Simulation summary

6-atom Cu cluster on the Ru(0001) surface (putative global minimum, unreacted with the surface) was studied in DFT-PBEsol (remark: the same calculation in r2SCAN+rVV10 missed its lab check), where its cluster binding energy per atom vs. separated adatoms on the surface (positive = bound) equals 0.32 eV, its E_detach (one atom to an isolated adatom) equals 0.47 eV, its energy per atom relative to the bulk metal equals 0.13 eV, its E_bind per atom, free-atom reference (positive = stable) equals 3.94 eV, its fragmentation energy, N → 4 + 2 atoms, both fragments adsorbed equals 0.73 eV and its fragmentation energy, N → 3 + 3 atoms, both fragments adsorbed equals 0.67 eV. a 6-atom Cu nucleus on F-covered α-Al2O3(0001) with an areal density of 15.3 bridging F atoms per nm² (putative global minimum, unreacted with the surface) was studied in HSE06+D3(BJ)//r2SCAN+rVV10 (remark: the same calculation in r2SCAN+rVV10 missed its lab check), where its cluster binding energy per atom vs. separated adatoms on the surface (positive = bound) equals 1.59 eV, its E_bind per atom, free-atom reference (positive = stable) equals 1.82 eV and its fragmentation energy, N → 4 + 2 atoms, both fragments adsorbed equals 2.61 eV. Within rev-vdW-DF2, an adsorbed Cu3 cluster on fully passivated Si(100)-(2×1) with one Si–NH2 and one Si–H bond per dimer and every NH2 on the same side of the dimer row (putative global minimum, unreacted with the surface) (remark: the same calculation in r2SCAN+rVV10 missed its lab check; an atom lies within the surface; may include a change of the surface itself; includes the cost of raising sunken adatoms to the surface; rests on an intact structure that is metastable against reacting with the surface; the flat form may be barely stable, or a saddle) is found to have a cluster binding energy per atom vs. separated adatoms on the surface (positive = bound) of 0.67 eV and an E_detach (one atom to an isolated adatom) of 0.98 eV. a 4-atom Ir cluster on Rh(111) (lowest form found, unreacted with the surface) was studied in DFT-PBEsol (remark: the same calculation in r2SCAN+rVV10 missed its lab check), where its cluster binding energy per atom vs. separated adatoms on the surface (positive = bound) equals 1.01 eV, its E_detach (one atom to an isolated adatom) equals 1.48 eV, its energy per atom relative to the bulk metal equals 1.51 eV, its E_bind per atom, free-atom reference (positive = stable) equals 6.87 eV and its fragmentation energy, N → 2 + 2 atoms, both fragments adsorbed equals 1.87 eV. Within rev-vdW-DF2, a 2-atom Ru cluster on bare bixbyite In2O3(111) (energetically lowest form found, including reactive binding to the surface) (remark: the same calculation in r2SCAN+rVV10 missed its lab check; it reacts with the surface, and a lower structure may well be missing) is found to have a cluster binding energy per atom vs. separated adatoms on the surface (positive = bound) of 0.53 eV, an energy per atom relative to the bulk metal of 2.29 eV and an E_bind per atom, free-atom reference (positive = stable) of 4.87 eV. Within r2SCAN+rVV10, tungsten cluster (n = 3) on a bare TiC(100) substrate (putative global minimum, unreacted with the surface) (remark: this method missed its lab check; rests on an intact structure that is metastable against reacting with the surface) is found to have a cluster binding energy per atom vs. separated adatoms on the surface (positive = bound) of 0.62 eV, an E_detach (one atom to an isolated adatom) of 1.61 eV, an energy per atom relative to the bulk metal of 2.70 eV and an E_bind per atom, free-atom reference (positive = stable) of 5.65 eV. the Rh_2 cluster on the clean wurtzite ZnO(10-10) surface (putative global minimum, unreacted with the surface) was studied in rev-vdW-DF2 (remark: the same calculation in r2SCAN+rVV10 missed its lab check; rests on an intact structure that is metastable against reacting with the surface), where its cluster binding energy per atom vs. separated adatoms on the surface (positive = bound) equals 0.84 eV, its E_detach (one atom to an isolated adatom) equals 1.68 eV, its energy per atom relative to the bulk metal equals 2.73 eV and its E_bind per atom, free-atom reference (positive = stable) equals 3.38 eV. titanium cluster (n = 4) on a bare AlN(10-10) substrate (putative global minimum, unreacted with the surface) was studied in HSE06+D3(BJ)//r2SCAN+rVV10 (remark: the same calculation in r2SCAN+rVV10 missed its lab check; the program warned about an electronic state; the flat form isn't level), where its cluster binding energy per atom vs. separated adatoms on the surface (positive = bound) equals 0.34 eV and its E_bind per atom, free-atom reference (positive = stable) equals 3.89 eV. a 3-atom Au cluster on θ-TaN(0001), with a full layer of NH in the places of the next N (lowest form found, unreacted with the surface) was studied in DFT-PBEsol (remark: the same calculation in r2SCAN+rVV10 missed its lab check; an idealized termination), where its cluster binding energy per atom vs. separated adatoms on the surface (positive = bound) equals 0.76 eV, its E_detach (one atom to an isolated adatom) equals 1.15 eV, its energy per atom relative to the bulk metal equals 1.62 eV and its E_bind per atom, free-atom reference (positive = stable) equals 2.12 eV. Cu4 cluster on freestanding monolayer MoS2 with one in 16 top S atoms missing (putative global minimum, unreacted with the surface) was studied in HSE06+D3(BJ)//r2SCAN+rVV10 (remark: the same calculation in r2SCAN+rVV10 missed its lab check; each separated part has a vacancy of its own), where its cluster binding energy per atom vs. separated adatoms on the surface (positive = bound) equals -0.44 eV and its fragmentation energy, N → 2 + 2 atoms, both fragments adsorbed equals 0.30 eV. Within r2SCAN+rVV10, 6-atom Mn cluster supported on α-cristobalite SiO2(101) with a single-silanol density of 4.9 nm⁻² (putative global minimum, unreacted with the surface) (remark: this method missed its lab check; may include a change of the surface itself; a much lower form may have been missed; rests on an intact structure that is metastable against reacting with the surface; its magnetic state differs between methods) is found to have a cluster binding energy per atom vs. separated adatoms on the surface (positive = bound) of 1.08 eV, an E_bind per atom, free-atom reference (positive = stable) of 1.52 eV, a fragmentation energy, N → 4 + 2 atoms, both fragments adsorbed of 2.49 eV and a fragmentation energy, N → 3 + 3 atoms, both fragments adsorbed of 3.10 eV. a 5-atom Au cluster on bare monoclinic HfO2(-111) (lowest form found, unreacted with the surface) was studied in DFT-PBEsol (remark: the same calculation in r2SCAN+rVV10 missed its lab check; rests on an intact structure that is metastable against reacting with the surface), where its cluster binding energy per atom vs. separated adatoms on the surface (positive = bound) equals 1.28 eV, its E_detach (one atom to an isolated adatom) equals 1.09 eV, its energy per atom relative to the bulk metal equals 1.21 eV, its E_bind per atom, free-atom reference (positive = stable) equals 2.52 eV and its fragmentation energy, N → 3 + 2 atoms, both fragments adsorbed equals 0.95 eV. Within DFT-PBEsol, the W cluster of 5 atoms on β-Si3N4(10-10) carrying 4.5 NH2/nm² and 4.5 NH/nm² (putative global minimum, unreacted with the surface) (remark: the same calculation in r2SCAN+rVV10 missed its lab check; may include a change of the surface itself; rests on an intact structure that is metastable against reacting with the surface) is found to have a cluster binding energy per atom vs. separated adatoms on the surface (positive = bound) of 4.67 eV and an E_detach (one atom to an isolated adatom) of 6.54 eV. Within rev-vdW-DF2, a cluster of 4 Ru atoms on a single layer of 1T-HfS2 (putative global minimum, unreacted with the surface) (remark: the same calculation in r2SCAN+rVV10 missed its lab check; rests on an intact structure that is metastable against reacting with the surface; the flat form isn't level) is found to have a cluster binding energy per atom vs. separated adatoms on the surface (positive = bound) of 0.34 eV, an E_detach (one atom to an isolated adatom) of 0.22 eV, an energy per atom relative to the bulk metal of 1.91 eV and an E_bind per atom, free-atom reference (positive = stable) of 5.25 eV. Within DFT-PBEsol, 3-atom Ru cluster on the W(110) surface (putative global minimum, unreacted with the surface) (remark: the same calculation in r2SCAN+rVV10 missed its lab check) is found to have a cluster binding energy per atom vs. separated adatoms on the surface (positive = bound) of 0.05 eV, an E_detach (one atom to an isolated adatom) of 0.22 eV, an energy per atom relative to the bulk metal of 0.18 eV and an E_bind per atom, free-atom reference (positive = stable) of 7.58 eV. Within DFT-PBEsol, aluminum cluster (n = 6) on a bare TiN(100) substrate (putative global minimum, unreacted with the surface) (remark: the same calculation in r2SCAN+rVV10 missed its lab check) is found to have a cluster binding energy per atom vs. separated adatoms on the surface (positive = bound) of 0.69 eV, an energy per atom relative to the bulk metal of 0.31 eV, an E_bind per atom, free-atom reference (positive = stable) of 3.50 eV, a fragmentation energy, N → 4 + 2 atoms, both fragments adsorbed of 0.69 eV and a fragmentation energy, N → 3 + 3 atoms, both fragments adsorbed of 1.20 eV.